Computed values

w-aluminium nitride, point defect Au_{i}, charge state +1, free-carrier scattering neglected, defect concentration 1 × 10²⁰ cm⁻³, T = 300 K, RTA by r2SCAN + T-matrix and Boltzmann transport (remark: this method missed its lab check on dopants that give free carriers; the defect's scattering is probably a little low; rough, as an atom is too loosely held to be harmonic) -> phonon frequency at 50% cumulative lattice thermal conductivity 6.1 THz, phonon MFP Λ at κ_cum/κ_L = 50% 50 nm
cubic zinc telluride, point defect Ge_{Zn}, neutral defects, 1 × 10²⁰ cm⁻³, 300 K, RTA by r2SCAN + T-matrix and Boltzmann transport (remark: this method missed its lab check) -> phonon frequency at 50% cumulative lattice thermal conductivity 1.6 THz, phonon MFP Λ at κ_cum/κ_L = 50% 66 nm